Computed values

Q: What does rev-vdW-DF2 give for Ru(Me-amd)2(CO)2 adsorbed on Ru(0001) precovered with 3.8 NH per nm² (1.59 nm² cell, Me-amd: N,N'-dimethylacetamidinate)?
A: The longest intra-adsorbate Ru-C bond length is 2.13 angstrom and the longest intra-adsorbate C-O bond length is 1.21 angstrom.